Simulation summary

crystal & case & method & remark & adsorption energy prior to reaction (negative values indicate binding) [eV] & ΔE from infinitely separated reactants to infinitely separated products [eV] & ΔE_rxn from separated reactants to products still adsorbed on the surface [eV] & desorption energy E_des of the gaseous product [eV] \\
\hline
OH-terminated α-cristobalite SiO2(101) with 4.9 OH nm⁻² as single silanols & reaction O-GaEt2* + H2O2 → O-GaEt(OEt)* + H2O (oxidant's insertion; following O-H* + GaEt3 → O-GaEt2* + C2H6; the grafted Ga is bonded to one O and one OH of the surface), slab area 1.63 nm² per cell & HSE06-D3(BJ)//r²SCAN+rVV10 with a ωB97M-V cluster correction & not checked against measurements & -0.68 & -3.67 & -3.81 & 0.14 \\